Calculated properties

crystal, symmetry, expt., method, result
Pt2Sc2O7, Fd-3m, -, r2SCAN, density 8.20 g/cm³; energy above competing phases -57 meV/atom; cohesive energy 5.72 eV/atom
Ru6FeTa5, Immm, -, r2SCAN, density 14.11 g/cm³; energy above competing phases 37 meV/atom; cohesive energy 7.21 eV/atom; states at Fermi level 0.44 per eV per atom
BiTa6O10(AsO4)5, P1, -, r2SCAN+rVV10, density 6.93 g/cm³; energy above competing phases 74 meV/atom; cohesive energy 5.82 eV/atom
Gd2O3, Cmce, Gd2O3 (Ia-3): density 7630 kg/m³, r2SCAN, density 8.39 g/cm³; energy above competing phases 105 meV/atom; cohesive energy 6.93 eV/atom
Sn5PbPt3, Cmce, -, r2SCAN, density 11.13 g/cm³; energy above competing phases 39 meV/atom; cohesive energy 4.41 eV/atom; states at Fermi level 0.34 per eV per atom
Ba8K4SbAs3O4, Pmm2, -, r2SCAN+rVV10, density 4.76 g/cm³; cohesive energy 3.98 eV/atom
Pt3Fe2V4, I4/mmm, -, r2SCAN, density 12.43 g/cm³; energy above competing phases 116 meV/atom; cohesive energy 5.39 eV/atom; states at Fermi level 0.62 per eV per atom
ScInP2O8, I-4m2, -, r2SCAN, density 4.50 g/cm³; energy above competing phases 17 meV/atom; cohesive energy 5.68 eV/atom
MoCa2O5, C2, -, r2SCAN, density 3.54 g/cm³; energy above competing phases 71 meV/atom; cohesive energy 5.80 eV/atom
AlRuLu2, P4/mmm, -, r2SCAN, density 9.92 g/cm³; energy above competing phases 28 meV/atom; cohesive energy 5.17 eV/atom; states at Fermi level 0.36 per eV per atom
Pa2GeO6, Cc, -, r2SCAN+rVV10, density 7.95 g/cm³; energy above competing phases 121 meV/atom; cohesive energy 7.10 eV/atom
HfAl2MgN4, R-3m, -, r2SCAN, density 5.87 g/cm³; energy above competing phases 171 meV/atom; cohesive energy 5.79 eV/atom
ordered Mg0.2Zn0.8O, P2_1, -, r2SCAN+rVV10, density 5.19 g/cm³; energy above competing phases 24 meV/atom; cohesive energy 4.19 eV/atom
Pt2Ta, P-3m1, -, r2SCAN, density 19.48 g/cm³; cohesive energy 6.62 eV/atom; states at Fermi level 0.884 per eV per atom
Ga11In12Si2P23, P3m1, -, r2SCANh, density 4.40 g/cm³
AuBi5Ag6Cs12Cl36, C2/m, -, HSE06, density 4.05 g/cm³; energy above competing phases 9 meV/atom
Ta2Si3As, P2_1/m, -, r2SCAN, density 9.20 g/cm³; energy above competing phases 37 meV/atom; cohesive energy 5.93 eV/atom; states at Fermi level 0.19 per eV per atom
Al15Mg4Si13N35, P3m1, -, r2SCAN, density 3.11 g/cm³; energy above competing phases 82 meV/atom; cohesive energy 5.69 eV/atom
Al2CuSi4O12, P-1, -, r2SCAN+U+rVV10, density 3.34 g/cm³; energy above competing phases 57 meV/atom
Ti14Zr2ScAuCd14O48, R3, -, r2SCAN, density 5.96 g/cm³; cohesive energy 5.54 eV/atom
Hf7Al16NiO40, P1, -, r2SCAN0, density 5.63 g/cm³; energy above competing phases 136 meV/atom
Tc3Mo2WRbCsSb3Se3, P2_1/m, -, r2SCAN+rVV10, density 6.73 g/cm³
Cs2HfO3, Pnma, -, r2SCAN+rVV10, density 5.53 g/cm³; energy above competing phases 136 meV/atom; cohesive energy 5.42 eV/atom
MoO2, Pnma, "MoO2 (P21/c): cohesive energy 6 eV per atom (heat of atomization of crystalline solid); MoO2 (distorted rutile, P21/c): density 6.47 g/cm³", r2SCAN, density 6.53 g/cm³; energy above competing phases 28 meV/atom; cohesive energy 5.85 eV/atom